compound; space group; case; method; remark; smallest-magnitude principal value of the ¹¹⁵In hyperfine tensor [MHz]; principal ¹¹⁵In hyperfine coupling constant of intermediate magnitude [MHz]; principal ¹¹⁵In hyperfine coupling constant of largest magnitude [MHz]
bixbyite indium(III) oxide; No. 206; magnesium substituting for indium, charge 0, spin 1/2, on the In site with 6 O at a mean 2.19 Å, about C2 symmetry, nucleus: In with 5 O at 2.12 to 2.21 Å, 2.51 Å from the atom with the most spin, mean of 2 alike; hybrid DFT (HSE06); "a lower, rearranged state exists; the isotropic part lacks core polarization"; -137; -143; -144